Simulation summary

## ThCr2Si2-type BaRu₂As₂ in I4/mmm, #139, (1 0 1)-oriented surface, t_film = 11.8 Å
r2SCAN results
average DOS within approximately ±0.2 eV of the Fermi level: 0.562 states/eV per atom